First-principles data

The (001) surface of Rb2Se5 (P212121) (ending in Rb over Se, from the bulk band edges) was studied in r2SCAN+rVV10, where its valence band maximum below the vacuum level equals 3.77 eV.